Calculated properties

r²SCAN predicts that a (100) slab of tetragonal TiAu₄ (I4/m, No. 87) (12.9 Å thin film) has a surface energy per unit area of 1.65 J/m^2.
TASK gives tetragonal FrNa₂SbS₄ (I-42m, No. 121) a calculated band gap Eg of 3.33 eV.
HSE predicts that neutral V_{O} in monoclinic Ba₄In₂O (P2₁/m, No. 11) (simulation box of 28 atoms) has an average DOS within approximately ±0.4 eV of the Fermi level of 0.677 states/eV per atom.
OFR2 predicts that Ge_{Al} in cubic Fe₂Al₃Si (Fd-3m, No. 227) (sublattice concentration 1/12) has an average DOS within approximately ±0.4 eV of the Fermi level of 0.560 states/eV per atom.
r²SCAN predicts that Ni_{Mn} in tetragonal CaMn₄Al₈ (I4/mmm, No. 139) (12.5% Ni doping) (remark: doubtful) has a relative change in volume per atom of 8.310 %.
r²SCAN predicts that Ag_{Cu} in tetragonal Be₂CuGaSe₄ (I-42m, No. 121) (sublattice concentration 1/4) has a length of lattice vector a of 5.406 Å, a c-axis lattice parameter of 10.83 Å, an average bond length at the dopant site (4 nearest neighbors) of 2.545 Å and a relative change in volume per atom of 1.699 %.
r2SCAN+rVV10 gives neutral Mo_{Te} (site 2 of 6) in monoclinic WMo₃S₂Te₆ (Cm, No. 8) (24-atom supercell, referenced to the pure elements) (remark: doubtful) a formation enthalpy of 4.30 eV.
MACE-MPA-0 (machine-learned potential) predicts that a (100) slab of tetragonal CaIrSn (P4/nmm, No. 129) (8.8 Å thin film) has a surface energy per unit area of 0.76 J/m^2.
r2SCAN+SOC gives the (100) surface of AuAg4In (C2/m) (4.3 Å film) (remark: doubtful: the k-mesh, or the interpolation on it, may be too coarse) a WF of 4.09 eV.
r²SCAN predicts that cubic PdNi₅Se₈ (F-43m, No. 216) has a calculated band gap Eg of 0.00 eV.
PET-MAD-S 1.6+D3(BJ) (machine-learned potential) gives a (100) slab of tetragonal Cs₂MgSnTe₄ (I-42m, No. 121) (13.6 Å thin film) a surface energy per unit area of 0.28 J/m^2.
r2SCAN+SOC gives the (100) surface of Hf3Si2 (P4/mbm) (17.4 Å film) an average DOS within approximately ±0.2 eV of the Fermi level of 0.705 states/eV per atom.